Computed values

When Nb₃Ru₅ (Cmmm) is calculated with DFT (r2SCAN), the permittivity at 633 nm (ε1) is 14 and the permittivity at 633 nm (ε2) is 36.